Computed values

Calculations on CH$_3$NH(a) → CH$_3$(a) + NH(a) on the ruthenium (10$\bar{1}$1) surface with RPBE//rev-vdW-DF2 (remark: not checked against measurements) yield a reaction energy relative to isolated adsorbed species, without coadsorbate interactions of -0.69 eV.

Calculations on the reaction SiMe3(NMe2) → SiMe3* + NMe2* (dissociative adsorption) on bare α-quartz SiO2(0001), closed by siloxane bridges (1.44 nm² slab cell) with ωB97M-V//r2SCAN+rVV10 (remark: not checked against measurements; may be largely strain) yield an energy of the product relative to the separated reactants of 2.75 eV.

Calculations on the surface reaction CF(a) → C(a) + F(a) on the Rh(211) facet with rev-vdW-DF2 (remark: not checked against measurements) yield a reaction energy relative to isolated adsorbed species, without coadsorbate interactions of -0.61 eV.

Calculations on the etch step *Mo + *O → MoO(g) (the Mo is an adatom, and takes O from the terrace) on Mo(110) with 0.9×10¹⁴ cm⁻² O adsorbed on the terrace (lateral cell area of 1.12 nm²) with r2SCAN+rVV10 (remark: not checked against measurements; the open-shell product is less sure) yield an energy change of reaction through to fully separated products of 6.62 eV and a desorption energy of the product molecule of 6.17 eV.

Calculations on the process Ti(NH$_2$)F$_3$(a) → Ti(HF)(NH)F$_2$(a) at the N/Ti-terminated TiN(100) surface with RPBE//rev-vdW-DF2 (remark: this method puts whole depositions too far uphill) yield a reaction energy relative to isolated adsorbed species, without coadsorbate interactions of 2.39 eV.